Computed values

Sb atom dissolved interstitially in amorphous Al2O3, total cell charge +3, mean over cells of the lowest-energy site
functional: DFT-r2SCAN
remark: this method missed its lab check; a learned potential made the glass
distance from Sb to its nearest atom: 1.99 Å